Simulation summary

monoclinic AgSr2 [C2/m, No. 12], potassium replacing strontium (KSr) (3-fold site), 1/24 substitution by BEEF-vdW -> near-Fermi-level density of states (DOS, window half-width ≈ 0.4 eV) 0.829 states/eV per atom